Q: What does DFT (r2SCAN) give for Co$_4$GaY$_4$ in C2/m, monoclinic?
A: The formation energy per atom is -0.22 eV/atom.

Task: estimate the DFT (r2SCAN) result for LaMgAuP2 in P3m1.
Answer: formation energy per atom -1.07 eV/atom

Task: estimate the DFT (r2SCAN) result for Cu$_2$GdLiP$_2$ in P-3m1, trigonal.
Answer: formation energy per atom -0.90 eV/atom

Q: What does DFT (r2SCAN) give for Zn2SiSe4 in I-42m?
A: The formation energy per atom is -0.70 eV/atom.

Q: What does DFT (r2SCAN) give for CaPt4In6 in P-6m2?
A: The formation energy per atom is -0.67 eV/atom.

Task: estimate the DFT (r2SCAN) result for Dy11S16 in P21212.
Answer: formation energy per atom -2.36 eV/atom

Q: What does DFT (r2SCAN) give for IrLaMg$_4$ in P-62m, hexagonal?
A: The formation energy per atom is -0.29 eV/atom.

Task: estimate the DFT (r2SCAN) result for Ca$_4$H$_{14}$Mg$_3$ in P-62m, hexagonal.
Answer: formation energy per atom -0.50 eV/atom

Q: What does DFT (r2SCAN) give for Ca2Pd3AuSi4 in P-4m2?
A: The formation energy per atom is -0.74 eV/atom.

Q: What does B3LYP give for GeO$_{32}$Sn$_{15}$ in Fmmm, orthorhombic?
A: The formation energy per atom is -1.65 eV/atom.

Task: estimate the r2SCAN+rVV10 result for Ge$_5$SbTe$_7$ in Cm, monoclinic.
Answer: formation energy per atom -0.02 eV/atom

Q: What does r2SCAN+rVV10 give for corundum-type O$_3$Ti$_2$ in R-3c, rhombohedral?
A: The formation energy per atom is -3.22 eV/atom.
Measurements on O3Ti2 (R-3c) find a formation enthalpy of -1518 kJ/mol (298 K).

Q: What does DFT (r2SCAN) give for TbHf2Co9 in R-3m?
A: The formation energy per atom is -0.18 eV/atom.

Task: estimate the DFT (r2SCAN) result for GeIn$_2$MgN$_4$ in Pc, monoclinic.
Answer: formation energy per atom -0.41 eV/atom

Task: estimate the DFT-PBEsol result for OTi$_4$Zn$_2$ in C2/m, monoclinic.
Answer: formation energy per atom -0.93 eV/atom

Task: estimate the DFT (r2SCAN) result for Tl2Cu2Hf3Se8 in C2/m.
Answer: formation energy per atom -1.12 eV/atom